Simulation summary

SCAN predicts that SnHgSeTe (No. 25) (-1% uniaxial strain along [001]) has a calculated bandgap energy of 0.0 eV.